Compound, Space group, System, Theory, Remark, Result
"transfer of one chlorine atom from Al(CH3)2Cl* to the surface, leaving Al(CH3)2*, on IrAl(110) (Al/Ir-terminated, 2.9 preadsorbed PF3/nm²)", -, 1.02 nm² cell, r²SCAN+rVV10//rev-vdW-DF2, the same calculation in rev-vdW-DF2 missed its lab check on clean surfaces' barriers; a bond is so stretched that an adsorbate may be little more than its pieces; it may split as it lands; no saddle was found on the path, energy of the proposed path's top above the adsorbed reactant 0.47 eV
bixbyite In2O3, Ia-3, "Rh on In's site, charge +2, spin 1, on the In site with 6 O at a mean 2.18 Å, about Ci symmetry, nucleus: In with 6 O at 2.10 to 2.45 Å, 3.39 Å from the atom with the most spin, mean of 2 alike", r²SCAN on HSE06 geometries, -, quadrupole coupling eQVzz/h of ¹¹⁵In 232 MHz; net spin on the atom (in its Voronoi cell) 0.007 electrons
amorphous HfO2 with 6.7 F per nm², -, "Cl atom (bonded to Mo; one of 2 alike) of intact adsorbed MoO2Cl2, coverage 0.84 per nm²", r²SCAN ΔSCF on r²SCAN+rVV10 geometries, "not checked against measurements; one small patch, and a learned potential made the glass; the surface is metastable, as it has a lower form; at best metastable, as a reacted form is lower; less sure, as electrons probably drifted into a level that the hole pulls down", core-level Cl 2p3/2 binding-energy shift (relative to Cl bonded to Mo in gaseous MoO2Cl2) -0.56 eV; final-state (screening) part of the Cl 2p3/2 shift (relative to Cl bonded to Mo in gaseous MoO2Cl2) -1.39 eV
monoclinic zirconium(IV) oxide, P2_1/c, "(F_O + N_O) complex, charge -1, spin 1/2, on the O site with 4 Zr at a mean 2.21 Å and the O site with 3 Zr at a mean 2.09 Å, about C1 symmetry, nucleus: F with 3 Zr at 2.18 to 2.31 Å, part of the defect, 2.18 Å from the atom with the most spin", PBEsol on HSE06 geometries, in a test radical the isotropic part was over 25% off the all-electron value, isotropic ¹⁹F hyperfine coupling a 4.36 MHz; axial ¹⁹F hyperfine coupling b (A∥ = a + 2b) 6.65 MHz
"aqueous conversion of [Ce(C4H4O4)(H2O)8]⁺ (capped square antiprismatic, doublet, ligand bound by 1 carboxyl O) to [Ce(C4H4O4)(H2O)7]⁺ (dodecahedral, doublet, ligand bound by 1 carboxyl O)", -, "balanced by liquid water; ligand, in any protonation state: succinate", LC-ωPBE-D3(BJ)/SMD//B3LYP-D4 with no outer waters, not checked against measurements, standard Gibbs energy change at 25 °C 1.8 kJ/mol
a-InGaZnO (In:Ga:Zn = 1:1:2), -, "O atom (of a hydroxyl; neighbours Zn at 1.99 Å (which has 4 O), In at 2.27 Å (6 O), In at 2.36 Å (6 O); H at 0.967 Å; 0.97 Å from the defect) at interstitial H (charge +1; as a hydroxyl; nearest metals Zn at 2.4 Å, In at 2.6 Å, In at 2.7 Å, Zn at 2.9 Å and Zn at 3.0 Å)", r²SCAN ΔSCF, "a learned potential made the glass; without the cell's charged background, about 0.2 eV higher per unit of positive charge", core-level O 1s binding-energy shift (relative to its element's mean in the defect-free film) 1.78 eV
isolated W adatom on Ru(0001) with 25% Mg in the top layer, -, -, transition-state theory on RPBE with PBEsol's prefactor, not checked against measurements; the added element's arrangement is assumed, rate per path of hopping in the easiest direction (25 °C) 4.1e-29 s⁻¹; rate per path of hopping in the easiest direction (100 °C) 6.8e-21 s⁻¹; rate per path of hopping in the easiest direction (250 °C) 1.6e-11 s⁻¹; rate per path of hopping in the easiest direction (400 °C) 2.5e-06 s⁻¹
polar orthorhombic (Pca21) Hf0.5Zr0.5O2 with Ca on 6.25% of the cation sites and compensating vacancies on 3.12% of the O sites, -, "(111) film at -2% biaxial strain, one quasi-random Hf15Zr15Ca2O62 cell, uniform polarization reversal with oxygen crossing the cation planes, through Pbcm", r²SCAN+rVV10, -, volume per cation site (at the transition state) 32.73 Å³; theoretical band gap (at the transition state) 3.9 eV
Al(C2H5)Cl on Al-terminated D0₂₃-ZrAl3(110), -, -, optB88-vdW//rev-vdW-DF2, the same calculation in rev-vdW-DF2 missed its lab check, "formation energy (against Al(s), CH4(g), HCl(g) and H2(g)) -1.08 eV"
reaction Co(iPr-dad)2* → Co(iPr-dad)* + iPr-dad* on Co/Si-terminated CoSi(100) precovered with 15.4 Si per nm², -, "1.56 nm² cell, iPr-dad: 1,4-diisopropyl-1,4-diazabutadiene", harmonic transition-state theory on RPBE//rev-vdW-DF2, "the surface itself rearranges; an adsorbed state may be short-lived; the barrier may be far too high, as the path may not begin at the reactant's lowest pose; the layer is metastable; only an estimate, as no saddle converged", log10 of the forward rate constant in s⁻¹ (200 °C) 0.6; log10 of the forward rate constant in s⁻¹ (300 °C) 2.5; log10 of the forward rate constant in s⁻¹ (400 °C) 3.8
amorphous GaZnO_x (Ga/Zn = 1/1), -, "O atom (bonded to 1 Ga and 2 Zn; 2.78 Å from the defect) at interstitial H (charge -1; as H on metal; nearest metals Zn at 1.6 Å, Zn at 1.8 Å, Ga at 2.8 Å, Zn at 2.9 Å and Zn at 2.9 Å)", r2SCAN, such values missed their lab check; a learned potential made the glass; usually not the lowest form at this charge, quadrupole coupling C_Q of ¹⁷O 5.61 MHz; field-gradient asymmetry η 0.63
the product complex of the gas-phase protolysis Zr(N(CH3)2)4 + HCOOH → Zr(N(CH3)2)3(HCOO) + HN(CH3)2, -, singlet, PBE0-D3(BJ)//ωB97X-D3(BJ), not checked against measurements, enthalpy at 298 K relative to the separated reactants -168.2 kJ/mol
amorphous GaZnO_x (Ga/Zn = 1/2), -, "Ga atom (neighbours O at 1.83, 1.84 and 1.90 Å; H at 1.65 Å; nearest metal Ga at 3.04 Å; 1.65 Å from the defect) at an O vacancy holding one H (charge 0; as H on metal; the missing O was bonded to 1 Ga and 3 Zn; nearest metals Zn at 1.7 Å, Zn at 2.0 Å, Zn at 2.1 Å, Ga at 2.2 Å and Zn at 3.3 Å)", LAK on r²SCAN geometries, not checked against measurements; a learned potential made the glass; the isotropic part lacks core polarization; this form is never the stable one in HSE06, isotropic ⁶⁹Ga hyperfine coupling 580 MHz; principal ⁶⁹Ga hyperfine value (smallest in size) 550 MHz; principal ⁶⁹Ga hyperfine value (middle in size) 551 MHz; principal ⁶⁹Ga hyperfine value (largest in size) 640 MHz
an O vacancy with added H and Cl near the interface of Si4O5N2 on Si(001), -, 0.3 Å into the amorphous Si4O5N2 from interface 1, HISS, one site in one model; its depth differs with its charge; not checked against measurements, binding energy (positive if bound) relative to a free H atom and a free Cl atom (charge 0 before and after) 5.35 eV; binding energy (positive if bound) relative to a free H atom and a free Cl atom (Fermi level at the VBM of Si) 5.35 eV; binding energy (positive if bound) relative to a free H atom and a free Cl atom (Fermi level at mid-gap of Si) 5.35 eV; binding energy (positive if bound) relative to a free H atom and a free Cl atom (Fermi level at the CBM of Si) 5.35 eV
amorphous InGaZnO4, -, "O atom (bonded to 2 In and 1 Ga; 2.98 Å from the defect) at an O vacancy with one H 2.6 Å away (charge -1; as H on metal; the missing O was bonded to 1 In, 1 Ga and 1 Zn; the metals nearest to the vacant site are In at 1.5 Å, Ga at 1.6 Å, Ga at 2.6 Å, Ga at 3.5 Å and Ga at 3.6 Å)", r2SCAN, "such values missed their lab check; a learned potential made the glass; the structure isn't a minimum in HSE06; metals trap two of the electrons, and in HSE06 such forms are almost never as stable as charge +1", quadrupole coupling C_Q of ¹⁷O 5.67 MHz; field-gradient asymmetry η 0.43
GeO2/Ge(110) interface with a nearby oxygen vacancy, -, "0.3 Å into the amorphous GeO2 from interface 1, at a site bonded to 2 Ge, Fermi level at the VBM of Ge, against O2 molecules", HSE06, one site in one model; the carrier is trapped on other atoms nearby; not checked against measurements, formation energy (charge -1) 4.88 eV